r2SCAN-D4//ωB97X-D3(BJ) run on gas-phase dissociative ionization e⁻ + BMe2(dmae) → BMe(dmae) + CH3⁺ + 2 e⁻, dmae: 2-dimethylaminoethoxo (remark: not checked against measurements) finished: thermochemical threshold energy at 0 K = 13.88 eV
PBE0-D3(BJ)//ωB97X-D3(BJ) run on gas-phase ion-pair formation e⁻ + SiCl3(hmds) → SiCl3⁻ + hmds⁺ (rearranged) + e⁻, hmds: bis(trimethylsilyl)amido (remark: not checked against measurements) finished: thermochemical threshold energy at 0 K = 7.46 eV